{"formula": "Cd₃BeSeTe₃", "sg": "P3m1, trigonal", "xc": "TASK", "directionally averaged hole effective mass (harmonic mean) [m_e]": 0.390}